{"formula": "a shorted capacitor of wurtzite Al0.67Sc0.33N (0001) between Ti-ended TiN(111) electrodes", "case": "8 cation planes thick, ordered alloy with zigzag chains of the rarer cation, rock-salt TiN strained to fit the film, abrupt single-domain model, with Mo in place of the metal of the electrode's first plane at its top interface, polarized toward the top interface", "xc": "HSE06 band edges on the r²SCAN+rVV10 line-up", "remark": "this method missed its lab check; the electrode is strained by up to 5.6%", "electron injection barrier at the electrode from which the polarization points away [eV]": 1.02, "electron barrier Φ_e at the interface with positive bound polarization charge [eV]": 2.03, "φ_Bp at the interface where P points from the electrode into the film [eV]": 3.27, "hole Schottky barrier height with polarization pointing toward the interface [eV]": 2.25}